Calculated properties

According to DFT (r2SCAN), hydrogen interstitial in low-density a-InGaZnO₄ with a density of 4.75 g cm⁻³ (in charge state -1, bonded as H–O(Zn)2 with O–Zn distances 1.97, 2.09 Å, next O 2.07 Å from H) (remark: a learned potential made the glass; this method's wavenumbers just missed their lab check) has a harmonic O–H stretch wavenumber of 3553 cm^-1, an O–H distance of 0.975 Å and a Bader charge on H of 0.59 e.